Simulation summary

According to harmonic transition-state theory on rev-vdW-DF2, the Ru(0001) surface reaction Cp → cyclo[CCHCHCHCH] + H (all species adsorbed) (remark: this method missed its lab check on barriers) has a log10 of the forward rate constant in s⁻¹ (200 °C) of 5.0, a log10 of the forward rate constant in s⁻¹ (300 °C) of 6.4, a log10 of the forward rate constant in s⁻¹ (400 °C) of 7.4 and a log10 of the backward rate constant in s⁻¹ (300 °C, per site at unit coverages) of 8.5. At the r²SCAN with semicore states level, an O atom (bonded to 3 In and 1 Zn at 1.91 to 2.34 Å) in amorphous In-Zn mixed oxide with a molar In-to-Zn ratio of 2:1 (quenched sample no. 1, free of defects) (remark: such values missed their lab check; a learned potential made the glass) shows a quadrupole coupling C_Q of ¹⁷O of 1.71 MHz.